{"compound": "V diffusion along the Σ7 (21-30)[0001] symmetric tilt grain boundary in hcp Ru", "method": "r2SCAN", "remark": "this method missed its lab check", "energy barrier for migration along [0001] of the pair formed by V on a Ru site and a Ru vacancy [eV]": 1.45, "energy barrier for migration along [4-510] of the pair formed by V on a Ru site and a Ru vacancy [eV]": 2.30, "diffusion barrier of the V interstitial or interstitialcy along [0001] [eV]": 0.96}